Simulation summary

| Crystal | Symmetry | System | Theory | Result | expt. |
|---|---|---|---|---|---|
| BrH₂I₃Tl₂ | No. 42 | - | DFT-r2SCAN | density 5.520 g/cm³; mean distance to the nearest neighbour 2.256 Å; lattice constant a 8.267 Å; lattice constant b 11.28 Å; lattice constant c 11.24 Å; mean distance from Br to its nearest neighbour 1.565 Å | - |
| CdZn3GeO6 | R3m | - | DFT-r2SCAN | density 6.096 g/cm³; mean distance to the nearest neighbour 1.970 Å; lattice constant a 3.258 Å; lattice constant c 42.43 Å; mean distance from the Ge site to its 7 nearest neighbours 2.051 Å | - |
| PbSiSn₂ | No. 160 | - | DFT-r2SCAN | density 6.021 g/cm³; mean distance to the nearest neighbour 2.725 Å; lattice constant a 4.479 Å; lattice constant c 45.03 Å; mean distance from the Pb site to its 4 nearest neighbours 2.877 Å | - |
| Ag₂CuPd₅ | No. 139 | - | DFT-r2SCAN | density 11.17 g/cm³; mean distance to the nearest neighbour 2.764 Å; lattice constant a 5.527 Å; lattice constant c 7.894 Å; mean distance from the Ag site to its 12 nearest neighbours 2.773 Å | - |
| Mg2SnZn2Te5 | Imm2 | - | DFT-r2SCAN | density 4.614 g/cm³; mean distance to the nearest neighbour 2.730 Å; lattice constant a 4.453 Å; lattice constant b 23.00 Å; lattice constant c 6.580 Å; mean distance from the Mg site to its 4 nearest neighbours 2.796 Å | - |
| Ca₄MgO₅ | No. 87 | - | DFT-r2SCAN | density 3.395 g/cm³; mean distance to the nearest neighbour 2.268 Å; lattice constant a 7.403 Å; lattice constant c 4.723 Å; mean distance from the Ca site to its 6 nearest neighbours 2.370 Å | - |
| CsNa2TlCl4 | P2/m | - | DFT-r2SCAN | density 3.740 g/cm³; mean distance to the nearest neighbour 2.965 Å; lattice constant a 7.384 Å; lattice constant b 4.248 Å; lattice constant c 7.823 Å; β of the conventional cell 108.2 ° | - |
| AsCd₂P₃Si₂ | No. 5 | - | DFT-r2SCAN | density 4.262 g/cm³; mean distance to the nearest neighbour 2.343 Å; lattice constant a 12.00 Å; lattice constant b 5.729 Å; lattice constant c 5.770 Å; β of the conventional cell 118.2 ° | - |
| GeO₆Sr₂Ti | No. 225 | - | DFT-HSE06 | density 5.732 g/cm³; mean distance to the nearest neighbour 2.065 Å; lattice constant a 7.685 Å; mean distance from the Ge site to its 6 nearest neighbours 1.895 Å | - |
| AgPt₄ | No. 87 | - | DFT-r2SCAN | density 18.90 g/cm³; mean distance to the nearest neighbour 2.753 Å; lattice constant a 6.380 Å; lattice constant c 3.834 Å; mean distance from the Ag site to its 12 nearest neighbours 2.811 Å | - |
| IIrO₆Sr | No. 149 | - | DFT-HSE06 | density 6.561 g/cm³; mean distance to the nearest neighbour 1.989 Å; lattice constant a 5.234 Å; lattice constant c 5.363 Å; mean distance from the Ir site to its 6 nearest neighbours 2.033 Å | - |
| C₂Ta₂Ti | No. 71 | - | DFT-r2SCAN | density 11.32 g/cm³; mean distance to the nearest neighbour 2.155 Å; lattice constant a 3.134 Å; lattice constant b 4.358 Å; lattice constant c 9.315 Å; mean distance from the Ta site to its 4 nearest neighbours 2.165 Å | - |
| BaCaCu | No. 107 | - | DFT-r2SCAN | density 3.933 g/cm³; mean distance to the nearest neighbour 3.188 Å; lattice constant a 3.791 Å; lattice constant c 14.16 Å; mean distance from the Cu site to its 12 nearest neighbours 3.420 Å | - |
| AlAs₃BIn | No. 31 | - | DFT-r2SCAN | density 4.950 g/cm³; mean distance to the nearest neighbour 2.279 Å; lattice constant a 3.877 Å; lattice constant b 11.87 Å; lattice constant c 5.500 Å; mean distance from the As site to its first shell of neighbours 2.327 Å | - |
| Si3GeS8 | P1 | - | r2SCAN+D3(BJ) | density 2.465 g/cm³; mean distance to the nearest neighbour 2.137 Å; lattice constant a 5.874 Å; lattice constant b 6.179 Å; lattice constant c 7.886 Å; mean distance from Si to its 4 nearest neighbours 2.134 Å | - |
| SnPbSi2Se6 | P312 | - | r2SCAN+rVV10 | density 5.252 g/cm³; mean distance to the nearest neighbour 2.410 Å; lattice constant a 6.690 Å; lattice constant c 6.983 Å; mean distance from the Se site to its first shell of neighbours 2.283 Å | - |
| NbTa4Mo | P3m1 | - | DFT-r2SCAN | density 14.38 g/cm³; mean distance to the nearest neighbour 2.816 Å; lattice constant a 4.632 Å; lattice constant c 5.672 Å; mean distance from the Ta site to its 8 nearest neighbours 2.840 Å | - |
| O₄SnTi | No. 65 | - | DFT-r2SCAN | density 5.670 g/cm³; mean distance to the nearest neighbour 1.981 Å; lattice constant a 6.618 Å; lattice constant b 6.643 Å; lattice constant c 3.071 Å; mean distance from the Ti site to its 6 nearest neighbours 1.972 Å | - |
| HfRuI2Br4 | C2/m | - | HSE06+D3 | density 5.335 g/cm³; mean distance to the nearest neighbour 2.589 Å; lattice constant a 7.246 Å; lattice constant b 11.86 Å; lattice constant c 6.180 Å; β of the conventional cell 92.05 ° | - |
| Ni₂Sn | No. 59 | - | DFT-r2SCAN | density 9.290 g/cm³; mean distance to the nearest neighbour 2.514 Å; lattice constant a 3.020 Å; lattice constant b 4.051 Å; lattice constant c 6.898 Å; mean distance from the Sn site to its 11 nearest neighbours 2.669 Å | - |
| CN₃V₄ | No. 25 | - | DFT-r2SCAN | density 6.189 g/cm³; mean distance to the nearest neighbour 2.061 Å; lattice constant a 2.632 Å; lattice constant b 5.511 Å; lattice constant c 4.769 Å; mean distance from the V site to its 6 nearest neighbours 2.064 Å | - |
| BaCa₄O₅ | No. 12 | - | DFT-r2SCAN | density 4.103 g/cm³; mean distance to the nearest neighbour 2.362 Å; lattice constant a 11.62 Å; lattice constant b 3.479 Å; lattice constant c 8.680 Å; β of the conventional cell 119.4 ° | - |
| GeInS₃ | No. 162 | - | r2SCAN+D3(BJ) | density 4.140 g/cm³; mean distance to the nearest neighbour 2.313 Å; lattice constant a 6.345 Å; lattice constant c 6.527 Å; mean distance from the S site to its first shell of neighbours 2.237 Å | - |
| La3SnO | Pm-3m | +1.6% biaxial strain in the (001) plane | DFT-r2SCAN | density 6.921 g/cm³; mean distance to the nearest neighbour 2.747 Å; shortest distance from La to its first shell of neighbours 2.502 Å; longest distance from La to its first shell of neighbours 2.571 Å; strain normal to the (001) plane -1.115 % | - |
| Ga5AlP3N3 | P3m1 | - | DFT-r2SCAN | density 4.527 g/cm³; mean distance to the nearest neighbour 2.086 Å; lattice constant a 3.523 Å; lattice constant c 17.42 Å; mean distance from the N site to its 4 nearest neighbours 2.068 Å | - |
| zinc selenide | No. 181 | - | DFT-r2SCAN | density 5.814 g/cm³; mean distance to the nearest neighbour 2.494 Å; lattice constant a 3.965 Å; lattice constant c 9.085 Å; mean distance from the Zn site to its 4 nearest neighbours 2.494 Å | ZnSe (cubic, F-43m): density = 5.264 g/cm³ (single crystal, 300 K) |
| Al₂C₄Nb₃Ti₃ | No. 156 | - | DFT-r2SCAN | density 5.594 g/cm³; mean distance to the nearest neighbour 2.267 Å; lattice constant a 3.092 Å; lattice constant c 18.79 Å; mean distance from the Nb site to its 3 nearest neighbours 2.156 Å | - |
| CoFeMgSc₃ | No. 139 | - | DFT-r2SCAN | density 4.264 g/cm³; mean distance to the nearest neighbour 2.735 Å; lattice constant a 4.431 Å; lattice constant c 21.74 Å; mean distance from Co to its 8 nearest neighbours 2.687 Å; mean distance from Fe to its 8 nearest neighbours 2.688 Å | - |
| Cd₂O₃Sr | No. 71 | - | DFT-r2SCAN | density 6.681 g/cm³; mean distance to the nearest neighbour 2.285 Å; lattice constant a 3.397 Å; lattice constant b 4.573 Å; lattice constant c 11.53 Å; mean distance from the Cd site to its 5 nearest neighbours 2.267 Å | - |
| Pd2AuSn | Fm-3m | - | DFT-r2SCAN | density 13.04 g/cm³; mean distance to the nearest neighbour 2.796 Å; lattice constant a 6.457 Å; mean distance from the Au site to its 8 nearest neighbours 2.796 Å | - |
| CaCdI₆Sr | No. 149 | - | HSE06+D3 | density 4.352 g/cm³; mean distance to the nearest neighbour 3.072 Å; lattice constant a 7.835 Å; lattice constant c 7.188 Å; mean distance from Ca to its 6 nearest neighbours 3.146 Å; mean distance from Sr to its 6 nearest neighbours 3.269 Å | - |
| K2Mg2PSb | P4mm | - | DFT-PBEsol | density 2.801 g/cm³; mean distance to the nearest neighbour 2.974 Å; lattice constant a 4.587 Å; lattice constant c 7.877 Å; mean distance from the K site to its 13 nearest neighbours 3.675 Å | - |